HSE06 gives W₆Mo₃Cr₃C₇N₅ (space group P1) (remark: doubtful: it includes the strain energy of another functional's geometry) a heat of formation of 0.00 eV per atom.
LAK gives K₃AgAu₂As₂ (space group C2/m) a heat of formation of -0.58 eV per atom.
rev-vdW-DF2 predicts that an atomically thin sheet of Ga₂Se₅ (space group C2/m) (1 layer) has a heat of formation of -0.31 eV per atom.
PET-OMAD-S (machine-learned potential) predicts that Ta₂Ru₃IrAl₂ (space group P4mm) has a heat of formation of -0.65 eV per atom.
r²SCAN predicts that Hf₃PTe₃ (space group P2₁/m) has a heat of formation of -1.07 eV per atom.
GAM gives Y₂Sb (space group P4/nmm) (remark: doubtful: it includes the strain energy of another functional's geometry) a heat of formation of -0.52 eV per atom.
PBEsol predicts that Ca₄Zn₂N₂BiSb (space group I4/mmm) has a heat of formation of -0.76 eV per atom.
vdW-DF3-opt1 predicts that VPt₃Zn₂ (space group P4/mmm) (remark: doubtful: it includes the strain energy of another functional's geometry) has a heat of formation of -0.57 eV per atom.
rev-vdW-DF2 gives Zr₂Co₂Sn (space group Cmmm) (remark: doubtful: it includes the strain energy of another functional's geometry) a heat of formation of -0.47 eV per atom.
r²SCAN gives MgSc₂SnO₆ (space group P3̄m1) a heat of formation of -2.83 eV per atom.
HSE06 gives Y₄In₃GaAl₈ (space group I4/mmm) a heat of formation of -0.46 eV per atom.
LDA predicts that ZnCdHgS₃ (space group Cc) (remark: doubtful: it includes the strain energy of another functional's geometry) has a heat of formation of -0.61 eV per atom.